We ran r2SCAN on Fe7Ni in Im-3m and found that its maximum local magnetic moment is 2.88 μB, its volume magnetization μ_0M is 2.46 T, its abs(P(E_F)) is 15 % and its energy change from FM to the most stable non-FM ordering is 170 meV per magnetic atom.
We ran r2SCAN on La2In3Sn3 in Pmmm and found that its volume is 27 Å3/atom.
When Sr2ZrO4 in P42/ncm is calculated with r2SCAN, the elastic shear modulus is 59 GPa and the Young's modulus E is 153 GPa.
We ran r²SCAN, intrinsic part, bands filled at 300 K on HfMoZn4 in F-43m and found that its r2SCAN spin Hall conductivity with spin polarization parallel to the spin current is 0 ħ/e S/cm and its spin Hall conductivity (r2SCAN) is -83 ħ/e S/cm.
We ran a switching path (energies and Berry phases in r²SCAN) on MgCd2S3 in Cmc21 and found that its ideal polarisation reversal field is 23.4 MV/cm.
We ran r2SCAN on a (0001)-oriented surface of Sc5Si3 in P63/mcm and found that its work function Φ is 2.6 eV.
When Ba2Bi in I4/mmm is calculated with r²SCAN+rVV10, the transport spin polarization (negative if minority spins dominate) is 0.00 %, the rms Fermi velocity is 3.67 10⁵ m/s, the lowest plasma frequency ω_p along any direction is 0.52 eV, the ρλ product is 54.6 10⁻¹⁶ Ω m², the ρλ along the best axis is 37.6 10⁻¹⁶ Ω m² and the ρλ figure of merit along the least favorable axis is 553.4 10⁻¹⁶ Ω m².
We ran HSE06 on Sr4HfTi3O12 in Cmmm and found that its calculated band gap is 3.4 eV.